Computed values

formula, case, method, remark, result
CH2CHCH* → CH2CCH* + H* on Cu(111), -, rev-vdW-DF2, not checked against measurements, "surface reaction energy ΔE, each adsorbate in its own cell 0.39 eV"
CHNH* → CH* + NH* on the Si-terminated (10-11) surface of hexagonal MoSi2, -, RPBE//rev-vdW-DF2, not checked against measurements, "surface reaction energy ΔE, each adsorbate in its own cell -0.37 eV"
bare anatase TiO2(101), "etch step *OH + *OH → *O + H2O(g) (H2O forming from OH and a neighbouring OH; once the site has reacted with 2 HF), 1.16 nm² cell", r2SCAN+rVV10, not checked against measurements; the initial surface may have a lower form, net reaction energy after product desorption 1.17 eV; ΔE_rxn (to adsorbed products) 0.36 eV
amorphous Nb2O5, "reaction Nb-O + H2O → Nb-OH + H-O of one molecule with one Nb-O bond, at one 1.88 Å bond picked for a low transition state, with the attacked Nb bonded to 5 O, and the leaving O to 2 Nb at an angle of 99° to the bond", r2SCAN on r2SCAN+rVV10 geometries, the same calculation in r2SCAN+rVV10 missed its lab check on reaction energies; a learned potential made the glass; other bonds change too; the search is unsure in glasses with a metal; the molecule splits at another bond first; the attacked bond doesn't fully break, "reaction energy ΔE referenced to the isolated molecule and the bare glass, negative if favorable -1.13 eV"
*CH2OH → *CHOH + *H on Mo5Si3(110) (Si-terminated), -, optB88-vdW//rev-vdW-DF2, not checked against measurements, "surface reaction energy ΔE, each adsorbate in its own cell 0.05 eV"
the reaction SiHOH* → SiOH* + H* on Mo(321), -, r2SCAN+rVV10//rev-vdW-DF2, not checked against measurements, "surface reaction energy ΔE, each adsorbate in its own cell -0.55 eV"
reaction Co(tmeda)* → Co* + tmeda* on Si-terminated CoSi2(111), tmeda: tetramethylethylenediamine, optB88-vdW//rev-vdW-DF2, this method puts whole depositions too far uphill, "surface reaction energy ΔE, each adsorbate in its own cell 0.16 eV"
"Si(111), with one H on each top Si atom", "etch step (*Si)SiH2F → *SiH + SiHF(g) (SiHF leaving), 1.15 nm² cell", HSE06-D3(BJ)//r2SCAN+rVV10, r2SCAN+rVV10 missed its lab check on desorption, net reaction energy after product desorption 2.59 eV
amorphous HfO2 with 6.7 OH per nm², "reaction O-H* + AsH3 → O-AsH2* + H2, 1.19 nm² cell", r2SCAN+rVV10, not checked against measurements; one patch of a glass that a learned potential made, "reaction energy before product desorption, relative to the separated reactants 0.30 eV; overall energy change of reaction from isolated reactants to isolated products 0.41 eV; ΔE_des (gaseous product) 0.11 eV"
Ta(CH3C(CH2)(CH3)N)* → Ta* + CH3C(CH2)(CH3)N* on the Si-terminated TaSi2(10-12) surface, -, optB88-vdW//rev-vdW-DF2, this method puts whole depositions too far uphill, "surface reaction energy ΔE, each adsorbate in its own cell 0.37 eV"
Ir(CH2CHCH2)(CO)3* ⟶ Ir(CH2CCH2)(CO)3* + H* at the Si-terminated (011) facet of IrSi (lattice constants b < a < c), -, RPBE//rev-vdW-DF2, this method puts whole depositions too far uphill, "surface reaction energy ΔE, each adsorbate in its own cell -0.09 eV"
"TiN (100), bare", "reaction Mo(PhEt)2 → Mo(PhEt)* + PhEt* (Mo(PhEt)2 = bis(ethylbenzene)molybdenum) at a full inhibitor layer of trimethoxy(propyl)silane (bound by Si(nPr)(OMe)3 → SiC5H13O2* + CH3O*; 1.7 per nm²), less one molecule per cell,, 1.78 nm² of surface per supercell", optB88-vdW//r2SCAN+rVV10, not checked against measurements; its electronic state is in doubt, "reaction energy before product desorption, relative to the separated reactants -1.32 eV"